Compound, Space group, System, Functional, Remark, Result
orthorhombic Ca3AlP3(100) surface, "Pnma, No. 62", "top layer P, then Ca, from the bulk band edges", r2SCAN, -, electron affinity 2.33 eV
tetragonal K3O(NO2), "I4cm, No. 108", "(310) surface plane, top layer O, then half a plane of N, O, K, K and K2O2, from the bulk band edges", r2SCAN, -, electron affinity 2.17 eV
ordered GeTe₀.₅Se₀.₅, Pm, "Pr-on-Ge substitution, site 1a at 0 0 0, in the growth that favours it most", r2SCAN+rVV10 with HSE06 band edges, -, ΔE_f(q = +1) with the Fermi energy at the VBM 1.33 eV; ΔE_f(q = 0) with the Fermi energy at the VBM 1.53 eV
zinc blende boron nitride, -, v_N–S_N complex, r2SCAN, S_N–v_N(0) can rearrange into a lower defect; S_N–v_N(-2) can rearrange into a lower defect; S_N–v_N(-2) has rearranged away from the named sites; S_N–v_N can rearrange into a lower defect, ε(0/2-) − E_v 4.40 eV